First-principles data

When In2Si2O7 in C2/m (-1.5% biaxial strain in the (010) plane) is calculated with HSE06+BSE, the refractive index at 589 nm with excitons is 1.851.